DFT results

compound, space group, method, remark, magnetic moment [μB/atom], experimental value
LiScSe2, Pm, r²SCAN+rVV10, -, 0.0, -
KF·2H2O, Pmc2_1, r²SCAN+rVV10, -, 0.0, -
Heusler MgNi2Sn, -, r2SCAN meta-GGA, -, 0.0, -
CuMnF4, I4/mcm, HSE06 hybrid DFT, -, 0.7, -
FeThI5Cl, P1, r²SCAN+U, -, 0.0, -
PbPtF6, R-3, r²SCAN+rVV10, -, 0.0, -
Sc3Nb2N6, C2/m, r2SCAN meta-GGA, -, 0.0, -
LiAgIn2S4, Pc, r²SCAN+rVV10, -, 0.0, -
Fe2CoSi2, C2/m, r2SCAN meta-GGA, -, 0.6, -
LaPtAl, Pnma, DFT (PBE), -, 0.0, -
Fe2O3, Cmc2_1, r²SCAN+U+rVV10, -, 0.0, Fe2O3 (maghemite (γ)): saturation moment per atom = 0.472 μB (0 K)
CaGeF6, P4_2/mcm, r2SCAN meta-GGA, -, 0.0, -
BaLaFe7Co, P-3m1, r2SCAN meta-GGA, the magnetic order is undecided, 1.9, -
SrCo2H6, Fd-3m, r2SCAN meta-GGA, -, 0.2, -
YbAuGe, P6_3/mmc, DFT (PBE), -, 0.0, -
HgSi2O4Cl2, P21/m, r²SCAN+rVV10, -, 0.0, -
MgTeS3O12, R3, r2SCAN meta-GGA, -, 0.0, -
W3Se4, R-3, r²SCAN+D4, -, 0.0, -
Zr3Ir2Al, Fd-3m, r2SCAN meta-GGA, -, 0.0, -
KBaAl2Si2, P-3m1, r2SCAN meta-GGA, -, 0.0, -
RbNbO(AsO4)Cl, P4/nmm, r2SCAN meta-GGA, -, 0.0, -
Ta4Pt5Si3, Pm, DFT (PBE), -, 0.0, -
Sn2OS, Pmc2_1, optB86b-vdW, -, 0.0, -
NaSr2ReO6, P21/c, r2SCAN meta-GGA, -, 0.0, -